Simulation summary

Within r2SCAN+rVV10, C₁₂H₁₂O₂ [P2₁/c] is found to have a valence-band separation E_v1 − E_v2 of 0.00 eV.

B₆Ba₆O₁₈SrZr [R-3] was studied in r²SCAN, where its valence-band separation E_v1 − E_v2 equals 0.00 eV.

Cu₂HgSe₂SiTe₂ [Fmm2] was studied in r2SCAN+rVV10, where its valence-band separation E_v1 − E_v2 equals 0.00 eV.

Within r2SCAN+rVV10, RbS₄SbSi [P2₁/m] is found to have a valence-band separation E_v1 − E_v2 of 0.20 eV.

Within r²SCAN, GeN₄Sr₄ [P2₁/c] is found to have a valence-band separation E_v1 − E_v2 of 0.00 eV.

As₂K₂O₈Th [P2₁/c] was studied in r²SCAN, where its valence-band separation E_v1 − E_v2 equals 0.00 eV.

Within r²SCAN, Na5TbMo4O16 [I41/a] is found to have a valence-band separation E_v1 − E_v2 of 0.00 eV.

Within r2SCAN+rVV10, C6H5F [P43212] is found to have a valence-band separation E_v1 − E_v2 of 0.00 eV.